Computed values

With r2SCAN+rVV10, we obtain for a cubic Sc₃Ru₄Bi(100) slab [#229] a γ_surf of 2.39 J/m^2.
With DFT-r2SCAN, we obtain for a hexagonal YHf₂(112̄2) slab [#191] a γ_surf of 1.62 J/m^2.
With DFT-r2SCAN, we obtain for the (110) surface of Co4GeSi7 [P-43m] (no spin) a γ_surf of 1.79 J/m^2.
Calculations on an orthorhombic NbVN₃(011) slab [#63] with DFT-r2SCAN yield a γ_surf of 1.39 J/m^2.
Calculations on a rhombohedral Ac₂Pd₆Si(202̄5) slab [#166] with DFT-r2SCAN yield a γ_surf of 1.13 J/m^2.
Calculations on an orthorhombic Tm₂BeO₄(101) slab [#62] with DFT-r2SCAN yield a γ_surf of 1.31 J/m^2.
Calculations on a cubic Sr₂Pt(111) slab [#225] with r2SCAN+rVV10 yield a γ_surf of 0.60 J/m^2.
Calculations on the (100) surface of Na4Nb2S11 [C2] with DFT-r2SCAN yield a γ_surf of 0.17 J/m^2.
Calculations on an orthorhombic BiCu₂SbS₄(105) slab [#31] with r2SCAN+D4 yield a γ_surf of 0.47 J/m^2.
With DFT-r2SCAN, we obtain for a tetragonal DyPaO₄(213) slab [#141] a γ_surf of 1.20 J/m^2.
Calculations on a tetragonal Ti₂NbN₃(001) slab [#129] with DFT-r2SCAN yield a γ_surf of 1.15 J/m^2.
With DFT-r2SCAN, we obtain for a β-HgB₄O₇(010) slab a γ_surf of 0.89 J/m^2.
With r2SCAN+rVV10, we obtain for a triclinic Ti₁₅S₂₈(001) slab [#2] a γ_surf of 0.35 J/m^2.
With DFT-r2SCAN, we obtain for a cubic ScAuPb(210) slab [#216] (remark: may be polar) a γ_surf of 1.20 J/m^2.
With DFT-PBEsol, we obtain for an orthorhombic CaLaGe₃(150) slab [#63] a γ_surf of 0.74 J/m^2.
Calculations on the (1-32) surface of KAlAs2S5 [P1] with DFT-r2SCAN (remark: may be polar) yield a γ_surf of 0.29 J/m^2.